Computed values

formula  symmetry  theory  result
Ba2Sb  I4/mmm  r2SCAN+rVV10  Ba-projected mean phonon frequency 64 cm^-1; Sb-projected mean phonon frequency 80 cm^-1
K2SrNi(NO2)6  Fm-3  r2SCAN+U  K-projected mean phonon frequency 84 cm^-1; Sr-projected mean phonon frequency 135 cm^-1; Ni-projected mean phonon frequency 221 cm^-1; N-projected mean phonon frequency 748 cm^-1; O-projected mean phonon frequency 435 cm^-1